According to r2SCAN+rVV10, a neutral sulfur monovacancy in Ag2ZnIn2S5 (Cm, no. 8) (S-rich conditions) has a formation enthalpy of 1.7 eV.

At the DFT (r2SCAN) level, a neutral Tb vacancy in Tb2Ir2Si (C2/c) (Tb-rich) shows a formation enthalpy of 2.9 eV.

According to DFT (r2SCAN), a neutral Ga vacancy in ZnGaPS (P3m1) (Ga-rich) has a formation enthalpy of 4.1 eV.

At the DFT (r2SCAN) level, a neutral vanadium monovacancy in V2RuGe (Ama2, no. 40) (V-rich conditions) shows a formation enthalpy of 1.7 eV.

According to r2SCAN+rVV10, a neutral indium monovacancy in In4As3S (I-42m, no. 121) (In-rich conditions) has a formation enthalpy of -0.8 eV.

According to DFT (r2SCAN), a neutral oxygen monovacancy in Sc2In4O9 (P-3c1, no. 165) (O-rich conditions) has a formation enthalpy of 4.5 eV.

According to r2SCAN+rVV10, a neutral silver monovacancy in silver gallium telluride (AgGaTe2) (I-42d, no. 122) (Ag-rich conditions) has a formation enthalpy of 0.3 eV.

At the DFT (r2SCAN) level, a neutral ruthenium monovacancy in MgTaRu2 (Fm-3m, no. 225) (Ru-rich conditions) shows a formation enthalpy of 2.2 eV.

At the DFT (r2SCAN) level, a neutral iron monovacancy in Ba4Fe4O11 (P1, no. 1) (Fe-rich conditions) shows a formation enthalpy of 3.5 eV.

At the r2SCAN+rVV10 level, a neutral Pb vacancy in Pb2WO5 (C2/m) (Pb-rich) shows a formation enthalpy of 5.1 eV.

At the r2SCAN+rVV10 level, a neutral Te vacancy in Cd3Ga2Te6 (C2) (Te-rich) shows a formation enthalpy of 2.1 eV.

According to r2SCAN+rVV10, a neutral tellurium monovacancy in Cs2Ag2ZrTe4 (C222, no. 21) (Te-rich conditions) has a formation enthalpy of 3.2 eV.